hybrid DFT (HSE06) predicts that Cu2NiSiS4 (Fmm2) has an average volume per atom of 17.9 Å^3/atom.
DFT (r2SCAN) gives Ti9Ru15Ge8 (F-43m) a shear modulus μ of 118 GPa and a Young's modulus (Y) of 303 GPa.
hybrid DFT (HSE06) predicts that Zn3IO6 (R3) has a calculated band gap Eg of 2.62 eV.
DFT (r2SCAN) gives V2Ru2OsTe (I-4m2) a formation enthalpy of -0.24 eV/atom.
DFT (r2SCAN) gives Y2Ru2Sn (Immm) a bulk elastic modulus of 111 GPa.
DFT (r2SCAN) gives TiZnGa2 (P4/mmm) a formation enthalpy of -0.41 eV/atom.
hybrid DFT (HSE06) predicts that Ge2WN4 (P63/mmc) has a calculated lowest direct bandgap of 2.37 eV and a calculated E_gap with SO coupling of 1.45 eV.
r²SCAN+U predicts that Mo2O3 (Pbcn) has an average volume per atom of 11.6 Å^3/atom.
DFT (r2SCAN) predicts that Sc5Ni2Sn (I4/mcm) has a shear modulus μ of 12 GPa and a Young's modulus (Y) of 34 GPa.
DFT (r2SCAN) gives Sc16Al5N12 (Pmma) a shear modulus μ of 111 GPa and a Young's modulus (Y) of 267 GPa.
r²SCAN+rVV10 predicts that Sc5SbTe5 (C2/m) has a shear modulus μ of 38 GPa and a Young's modulus (Y) of 94 GPa.
DFT (r2SCAN) predicts that Cu in dilute solid solution in ScCo3C (Pm-3m) has a ΔH_sol(Cu) of 0.65 eV, a solution enthalpy ΔH_sol of Cu at the solid solubility limit of 0.75 eV, a volume change per Cu solute atom of 3.9 Å3 and a ΔH_sol(saturation) − ΔH_sol(elemental reference) of 0.09 eV.
r²SCAN+U predicts that Ba2Sr2Ni8V7SiO32 (P1) has an average volume per atom of 11.9 Å^3/atom.
DFT (r2SCAN) gives rhombohedral perovskite lanthanum aluminum oxide a STH binding energy of 0.36 eV and an energy of the self-trapped hole level above the valence band maximum of 1.24 eV.
DFT (r2SCAN) gives neutral V_N in Ta3ZnN (Cmcm) a total magnetic moment change ΔM upon vacancy formation of 0.00 Bohr magnetons.
DFT (r2SCAN) predicts that Sr4La3Pd17 (P-43m) has an average volume per atom of 19.7 Å^3/atom.